DFT results

MoPt in P-3m1, #164, on the lattice of MoRu by TPSS => electronic density of states near the Fermi level (within about 0.2 eV) 1.089 states/eV per atom